Calculations on the reaction MoCl5 → MoCl4* + Cl* on aminated monoclinic HfO2(001) surface with 3.8 NH2 and 3.8 OH groups per nm² (all in bridging sites) (simulation cell cross-section 1.06 nm²) with r2SCAN+rVV10 (remark: an unconfirmed saddle; the saddle may be that of another motion; the slab has a lower form) yield a dTS(Mo–O) of the bond formed in the reaction of 1.87 Å, a dTS(Cl–Hf) of the bond formed in the reaction of 2.52 Å, a dTS(Mo–Cl) of the bond cleaved in the reaction of 3.50 Å and a lower bound on the imaginary frequency along the reaction coordinate at the transition state of 55 cm⁻¹. Calculations on the reaction TiBr4 → TiBr3* + Br* at a full inhibitor layer of butanethiol (bound by BuSH → C4H9S* + ½ H2; 6.1 per nm²) on pristine Cu(111) (surface cell area 1.48 nm², p = 10 Pa) with transition-state theory on rev-vdW-DF2//r2SCAN+rVV10 (remark: not checked against measurements; a product has no bond to the surface, and might desorb; an inhibitor lifts off the surface, over an unknown barrier; from a constrained structure, not a true saddle; includes a rearrangement of the surface; the inhibitors move aside, over an unknown barrier; the top may be a constrained point on the way into the layer; with estimated vibrations) yield a log10 of the rate constant of the reverse reaction in s⁻¹ at 400 °C of -6.7. Calculations on the reaction Ru(tmm)(CO)3 → Ru(tmm)(CO)2* + CO* (Ru(tmm)(CO)3 = tricarbonyl(trimethylenemethane)ruthenium) at a full inhibitor layer of p-toluidine (bound by toluidine → C7H8N* + ½ H2; 1.9 per nm²), less one molecule per cell, on bare Ru(0001) (1.57 nm² cell, gas at 10 Pa) with transition-state theory on rev-vdW-DF2//r2SCAN+rVV10 (remark: not checked against measurements; an unconfirmed saddle; the product can fall back, so it assumes a further step that takes 1 s; with estimated vibrations) yield a log10 of the net rate per site in s⁻¹ at 150 °C, for this reaction in the absence of competing ones of 1.7, a log10 of the net rate per site in s⁻¹ at 250 °C, for this reaction in the absence of competing ones of 1.3 and a log10 of the net rate per site in s⁻¹ at 350 °C, for this reaction in the absence of competing ones of 1.1. With transition-state theory on optB88-vdW//r2SCAN+rVV10, we obtain for tricarbonyl(cycloheptatriene)molybdenum adsorbed on a full inhibitor layer of 3-hexyne (bound by hexyne → C6H9* + ½ H2; 2.8 per nm²) on pristine TiN(100) (surface cell area 1.78 nm², p = 10 Pa) (remark: not checked against measurements; with estimated vibrations) a log10(equilibrium coverage) of the molecularly adsorbed species at 250 °C, as a fraction of sites and with reactions neglected of -7.3. Calculations on the reaction C4H4N* + H2 → pyrrole + H* at a full inhibitor layer of pyrrole (bound by pyrrole → C4H4N* + ½ H2; 4.7 per nm²) on pristine W(110) (simulation cell cross-section 1.48 nm²) with RPBE//r2SCAN+rVV10 (remark: r2SCAN+rVV10 missed its lab check on layers' densities and losses; a barrierless path may exist; a lower path may exist; the saddle may be that of another motion) yield a surface reaction barrier starting from the adsorbed state of 1.49 eV and a ΔE‡ relative to the separated reactants of 1.75 eV. With ωB97M-V//r2SCAN+rVV10, we obtain for the reaction RuO4 → RuO4 (which only trades O with the surface, and is left with no bond to it) on alpha-cristobalite SiO2(101) with a surface Cl concentration of 4.9 atoms nm⁻² (simulation cell cross-section 1.63 nm²) (remark: r2SCAN+rVV10 missed its lab check on barriers; its electronic state is in doubt) a surface reaction barrier starting from the adsorbed state of 2.84 eV and a ΔE‡ relative to the separated reactants of 2.45 eV. Calculations on the reaction O-H* + RuCp2 → O-Ru(C5H5)* + CpH (RuCp2 = bis(cyclopentadienyl)ruthenium) on amorphous MoO3 with 4.1 × 10¹⁴ OH/cm² (model of Mo native oxide) (surface cell area 1.46 nm², p = 10 Pa) with transition-state theory on HSE06-D3(BJ)//r2SCAN+rVV10 (remark: r2SCAN+rVV10 missed its lab check on sticking probabilities; a structure isn't fully relaxed; an electron probably moves on adsorption; an upper limit; from a constrained structure, not a true saddle; its electronic state is in doubt; one patch of a glass that a learned potential made; the adsorbed molecule is an ion; with estimated vibrations) yield a log10 of the net rate per site in s⁻¹ at 150 °C, for this reaction in the absence of competing ones of -24.8, a log10 of the net rate per site in s⁻¹ at 250 °C, for this reaction in the absence of competing ones of -18.0, a log10 of the net rate per site in s⁻¹ at 350 °C, for this reaction in the absence of competing ones of -14.7 and a log10 of the net rate per site in s⁻¹ at 450 °C, for this reaction in the absence of competing ones of -12.7. Calculations on the reaction [C5H7O2]* + Hf(NMe2)4 → NMe2* + [C5H7O2]Hf(NMe2)3* (Hf(NMe2)4 = tetrakis(dimethylamido)hafnium) at a full inhibitor layer of acetylacetone (enol) (bound by Hacac + OH* → C5H7O2* + H2O; 3.6 per nm²) on amorphous Al2O3 with 7.2 OH per nm² (1.11 nm² cell, gas at 10 Pa) with transition-state theory on optB88-vdW//r2SCAN+rVV10 (remark: not checked against measurements; from a constrained structure, not a true saddle; one patch of a glass that a learned potential made; the slab has a lower form; the top may be a constrained point on the way into the layer; with estimated vibrations) yield a common logarithm of the forward reaction rate coefficient (per second, from the adsorbed state) at 250 °C of -8.5.